DFT results

When the gas-phase dissociative ionization e⁻ + InMe3(thf) → InMe3⁺ + THF + 2 e⁻ (thf: tetrahydrofuran) is calculated with PBE0-D3(BJ)//ωB97X-D3(BJ) (remark: not checked against measurements), the 0 K thermochemical threshold energy is 8.43 eV.
When the gas-phase dissociative electron attachment e⁻ + MoCp2Me2 → MoCpMe2⁻ + Cp is calculated with ωB97M-V//ωB97X-D3(BJ) (remark: not checked against measurements; a ground state's spin is unsure), the 0 K thermochemical threshold energy is 2.77 eV.
When the gas-phase ion-pair formation e⁻ + BCl2(dmp) → BCl2⁻ + dmp⁺ (rearranged) + e⁻ (dmp: 3-dimethylaminopropyl) is calculated with ωB97M-V//ωB97X-D3(BJ) (remark: not checked against measurements), the 0 K thermochemical threshold energy is 9.01 eV.
When gas-phase negative ion formation via e⁻ + COBr2 → CBr2 + O⁻ is calculated with ωB97M-V//ωB97X-D3(BJ) (remark: not checked against measurements), the 0 K thermochemical threshold energy is 5.84 eV.
We ran CCSD(T)//ωB97X-D3(BJ) on e + BCl(NH3) → NH3 + BCl+ + 2e (dissociative ionization, gas phase) (remark: not checked against measurements) and found that its 0 K thermochemical threshold energy is 10.15 eV.
We ran B2GP-PLYP-D3(BJ)//ωB97X-D3(BJ) on the gas-phase dissociative ionization e⁻ + Nb(NtBu)(OH)3 → Nb(NtBu)(OH)2⁺ + OH + 2 e⁻ (remark: not checked against measurements) and found that its 0 K thermochemical threshold energy is 11.70 eV.
We ran ωB97M-V//ωB97X-D3(BJ) on the gas-phase dissociative electron attachment e⁻ + Mo(CO)2(CNMe) → Mo(CO)(CNMe)⁻ + CO (CNMe: methyl isocyanide) (remark: not checked against measurements) and found that its 0 K thermochemical threshold energy is 1.43 eV.
When the gas-phase dissociative ionization e⁻ + RuCpCl(CO)2 → RuCp(CO)2 + Cl⁺ + 2 e⁻ is calculated with ωB97M-V//ωB97X-D3(BJ) (remark: not checked against measurements), the 0 K thermochemical threshold energy is 16.36 eV.
We ran r2SCAN-D4//ωB97X-D3(BJ) on the gas-phase dissociative ionization e⁻ + In(EtCp)Me → InMe + EtCp⁺ + 2 e⁻ (remark: not checked against measurements; a ground state's spin is unsure) and found that its 0 K thermochemical threshold energy is 8.96 eV.
When the process InCl2(NiPr2)(g) + e⁻ → InCl2(g) + NiPr2⁺(g, rearranged) + 2e⁻ is calculated with PBE0-D3(BJ)//ωB97X-D3(BJ) (remark: not checked against measurements), the 0 K thermochemical threshold energy is 7.44 eV.
We ran CCSD(T)//ωB97X-D3(BJ) on e + GeCl2(CO) → CO + GeCl2+ + 2e (dissociative ionization, gas phase) (remark: not checked against measurements) and found that its 0 K thermochemical threshold energy is 10.26 eV.
We ran PBE0-D3(BJ)//ωB97X-D3(BJ) on the gas-phase dissociative electron attachment e⁻ + Ta(O)Me3 → Ta(O)Me2⁻ + CH3 (remark: not checked against measurements) and found that its 0 K thermochemical threshold energy is 2.51 eV.
We ran B2GP-PLYP-D3(BJ)//ωB97X-D3(BJ) on the gas-phase dissociative ionization e⁻ + AlH3(SMe2) → AlH3⁺ + Me2S + 2 e⁻ (remark: not checked against measurements) and found that its 0 K thermochemical threshold energy is 11.21 eV.
When the process SrI2(g) + e⁻ → SrI(g) + I⁺(g) + 2e⁻ is calculated with r2SCAN-D4//ωB97X-D3(BJ) (remark: not checked against measurements), the 0 K thermochemical threshold energy is 14.08 eV.
When the dissociative (e,2e) ionization of gas-phase Hf(OH)2 to OH⁺ and neutral Hf(OH) is calculated with B2GP-PLYP-D3(BJ)//ωB97X-D3(BJ) (remark: not checked against measurements), the 0 K thermochemical threshold energy is 18.61 eV.
We ran PBE0-D3(BJ)//ωB97X-D3(BJ) on the gas-phase dissociative ionization e⁻ + Ga(vinyl)3 → Ga(vinyl)2 + C2H3⁺ + 2 e⁻ (remark: not checked against measurements) and found that its 0 K thermochemical threshold energy is 12.22 eV.
We ran r2SCAN-D4//ωB97X-D3(BJ) on the process BH3(OH2)(g) + e⁻ → BH2(OH2)(g) + H⁺(g) + 2e⁻ (remark: not checked against measurements) and found that its 0 K thermochemical threshold energy is 17.77 eV.
When gas-phase negative ion formation via e⁻ + TeHF → TeH + F⁻ is calculated with PBE0-D3(BJ)//ωB97X-D3(BJ) (remark: not checked against measurements), the 0 K thermochemical threshold energy is 0.06 eV.
When dissociative electron capture by V(SiH3)3 in the gas phase giving V(SiH3)2 + SiH3⁻ is calculated with PBE0-D3(BJ)//ωB97X-D3(BJ) (remark: not checked against measurements), the 0 K thermochemical threshold energy is 0.22 eV.
We ran PBE0-D3(BJ)//ωB97X-D3(BJ) on the gas-phase ion-pair formation e⁻ + HfCp2F → HfCp2⁺ + F⁻ + e⁻ (remark: not checked against measurements) and found that its 0 K thermochemical threshold energy is 8.74 eV.
When the gas-phase ion-pair formation e⁻ + ZnCl(NC4H8) → Zn(NC4H8)⁺ + Cl⁻ + e⁻ (ligand: pyrrolidino) is calculated with B2GP-PLYP-D3(BJ)//ωB97X-D3(BJ) (remark: not checked against measurements), the 0 K thermochemical threshold energy is 8.03 eV.
When the gas-phase ion-pair formation e⁻ + Me2S2 → CH3SSCH2⁺ (rearranged) + H⁻ + e⁻ (parent molecule: dimethyl disulfide) is calculated with PBE0-D3(BJ)//ωB97X-D3(BJ) (remark: not checked against measurements), the 0 K thermochemical threshold energy is 10.12 eV.
We ran r2SCAN-D4//ωB97X-D3(BJ) on the I-loss channel forming C2F3⁻ in DEA to gaseous C2F3I (parent molecule: trifluoroiodoethylene) (remark: not checked against measurements) and found that its 0 K thermochemical threshold energy is 0.67 eV.
We ran PBE0-D3(BJ)//ωB97X-D3(BJ) on the gas-phase ion-pair formation e⁻ + SiMe2Br2 → SiMeBr2⁺ + CH3⁻ + e⁻ (remark: not checked against measurements) and found that its 0 K thermochemical threshold energy is 11.02 eV.
When the gas-phase ion-pair dissociation e⁻ + IrO2(OH)2 → IrO(OH)2⁺ + O⁻ + e⁻ is calculated with r2SCAN-D4//ωB97X-D3(BJ) (remark: not checked against measurements), the 0 K thermochemical threshold energy is 11.34 eV.
When gas-phase negative ion formation via e⁻ + SiClBr2I → SiClBr2 + I⁻ is calculated with ωB97M-V//ωB97X-D3(BJ) (remark: not checked against measurements), the 0 K thermochemical threshold energy is 0.06 eV.
We ran B2GP-PLYP-D3(BJ)//ωB97X-D3(BJ) on gas-phase negative ion formation via e⁻ + OsOCl → OsCl + O⁻ (remark: not checked against measurements) and found that its 0 K thermochemical threshold energy is 4.88 eV.
We ran ωB97M-V//ωB97X-D3(BJ) on the gas-phase dissociative ionization e⁻ + Ru(acac)3 → Ru(acac)2 + acac⁺ (rearranged) + 2 e⁻ (acac: acetylacetonato) (remark: not checked against measurements) and found that its 0 K thermochemical threshold energy is 11.47 eV.
We ran B2GP-PLYP-D3(BJ)//ωB97X-D3(BJ) on the gas-phase ion-pair formation e⁻ + MoOCl(OMe) → MoOCl⁻ + OCH3⁺ (rearranged) + e⁻ (remark: not checked against measurements; a ground state's spin is unsure) and found that its 0 K thermochemical threshold energy is 9.93 eV.
When the dissociative (e,2e) ionization of gas-phase Pt(CO)2(OH2) to CO⁺ and neutral Pt(CO)(OH2) is calculated with CCSD(T)//ωB97X-D3(BJ) (remark: not checked against measurements), the 0 K thermochemical threshold energy is 14.76 eV.
When the gas-phase ion-pair formation e⁻ + InMe(NMe2)2 → In(NMe2)2⁺ + CH3⁻ + e⁻ is calculated with PBE0-D3(BJ)//ωB97X-D3(BJ) (remark: not checked against measurements; a ground state's spin is unsure), the 0 K thermochemical threshold energy is 9.01 eV.
When the gas-phase EI fragmentation C2F5I + e⁻ → [C2F5]⁺ + I + 2e⁻ (parent molecule: pentafluoroiodoethane) is calculated with B2GP-PLYP-D3(BJ)//ωB97X-D3(BJ) (remark: this method's mean absolute error is over its lab check's limit), the 0 K thermochemical threshold energy is 11.42 eV.